Simulation summary

HSE06 gives a Mn$_4$B$_2$S$_6$O$_{25}$(10-10) slab (#147) (O termination above O, from the bulk band edges) an EA of 1.96 eV.

r2SCAN+U gives a Ca$_2$MnO$_4$(101) slab (#139) (O termination above Ca, from the bulk band edges) an EA of 4.14 eV.

r2SCAN gives a Ca$_2$ZrS$_4$(010) slab (#55) (S termination above Zr, from the bulk band edges) an EA of 4.62 eV.

HSE06 gives a 8H-SiC(10-10) slab (half a plane of Si$_2$C$_2$ termination above Si$_3$C$_3$, from the bulk band edges) an EA of 3.76 eV. As measured, SiC (4H, P63mc) has an electron affinity of 3.8 eV (approximate value).

HSE06 gives a CoTi$_2$O$_2$(PO$_4$)$_2$(10-1) slab (#14) (O termination above O, O, half a plane of P, O, O and Ti, from the bulk band edges) an EA of 5.52 eV.

HSE06 gives an YSc$_3$O$_6$(10-1) slab (#11) (ScO termination above O, from the bulk band edges) an EA of 3.44 eV.

r2SCAN+U predicts that a V$_2$O$_3$(110) slab (#45) (O termination above VO, from the bulk band edges) has an EA of 3.38 eV.

HSE06 predicts that the (101) surface of Sr3V2H2O5 (Immm) (ending in Sr over O, from the bulk band edges) has an EA of 0.53 eV.

HSE06 predicts that a Ca$_2$CrNbO$_6$(001) slab (#14) (2 O termination above CrNb, from the bulk band edges) has an EA of 2.59 eV.

r2SCAN gives the (100) surface of SrTe3O8 (P42/m) (ending in half a plane of O over Te, from the bulk band edges) an EA of 3.58 eV.

HSE06 predicts that the (001) surface of Bi2B8O15 (P-1) (ending in O over BiB2O3, from the bulk band edges) has an EA of 0.08 eV.

r2SCAN gives an orthorhombic LaYO$_3$(010) slab (#62) (half a plane of LaO termination above O, from the bulk band edges) an EA of -1.05 eV.

r2SCAN gives the (01-18) surface of Rb2SrCr2O8 (R-3m) (ending in 2 O over RbO, from the bulk band edges) an EA of 3.36 eV.

HSE06 gives a 6H-Ba$_3$YRu$_2$O$_9$(10-10) slab (half a plane of Ba$_2$Y$_2$ termination above O, from the bulk band edges) an EA of 1.15 eV.

r2SCAN+rVV10 gives a Cd$_4$TeSe$_3$(010) slab (#25) (CdSe termination above CdSe and CdTe, from the bulk band edges) an EA of 4.89 eV.

HSE06 predicts that an α-La$_2$W$_2$O$_9$(010) slab (W termination above 2 O, from the bulk band edges) has an EA of 3.80 eV.

r2SCAN+rVV10 gives a Ba$_2$HgS$_3$(101) slab (#62) (Hg termination above 2 S, from the bulk band edges) an EA of 3.73 eV.

HSE06 predicts that a defect chalcopyrite ZnGa$_2$Te$_4$(110) slab (half a plane of GaTe$_2$ termination above Te, from the bulk band edges) has an EA of 4.10 eV.

r2SCAN predicts that a BaMg$_2$(PO$_4$)$_2$(01-12) slab (#148) (O termination above Mg, O and O, from the bulk band edges) has an EA of 0.19 eV.

r2SCAN+rVV10 gives the (101) surface of AgBiP2S6 (P-1) (ending in AgS2 over Bi, from the bulk band edges) an EA of 4.61 eV.

HSE06 gives an Ag$_2$Zr(SeO$_3$)$_2$F$_2$(021) slab (#64) (half a plane of Ag$_2$Se$_4$ termination above O, from the bulk band edges) an EA of 2.91 eV.

HSE06 predicts that a Ge$_2$TeS(10-1) slab (#11) (Ge termination above Te, from the bulk band edges) has an EA of 3.78 eV.

r2SCAN predicts that a beta′-MoO$_3$(010) slab (2 O termination above Mo$_2$O$_3$, from the bulk band edges) has an EA of 6.07 eV. In the lab, MoO3 (Pnma) shows an electron affinity of 6.4 eV.

r2SCAN+rVV10 predicts that a BaSrMnSe$_3$(100) slab (#62) (Ba termination above Se, from the bulk band edges) has an EA of 2.40 eV.

HSE06 gives an In$_2$S$_3$(112) slab (#141) (half a plane of InS$_2$ termination above InS$_2$ and S, from the bulk band edges) an EA of 5.08 eV.

r2SCAN gives a Cs$_3$PuO$_4$(OH)$_2$·3H$_2$O(11-1) slab (#15) (H termination above 2 Cs, from the bulk band edges) an EA of 2.38 eV.

r2SCAN predicts that a SrCa$_4$O$_5$(010) slab (#12) (SrCa$_4$O$_5$ termination above SrCa$_4$O$_5$, from the bulk band edges) has an EA of 0.14 eV.

HSE06 predicts that an YRuO$_4$(001) slab (#14) (O termination above Y, from the bulk band edges) has an EA of 4.22 eV.

HSE06 gives a sillenite-type Bi$_{12}$GeO$_{20}$(310) slab (Bi (out of Bi$_2$O$_3$) termination above half a plane of O, 3 O, half a plane of O, O, BiO$_3$ (out of Bi$_2$O$_3$) and BiO, from the bulk band edges) an EA of 2.18 eV.

HSE06 predicts that a Sn$_5$O$_2$(PO$_4$)$_2$(110) slab (#2) (O termination above Sn, from the bulk band edges) has an EA of 2.42 eV.

r2SCAN gives a GaAlO$_3$(0001) slab (#155) (Al termination above 3 O, from the bulk band edges) an EA of 1.69 eV.

HSE06 gives a Ba$_3$HfSn$_2$O$_9$(01-11) slab (#164) (HfSn$_2$O$_6$ termination above Ba$_3$O$_3$, from the bulk band edges) an EA of 2.35 eV.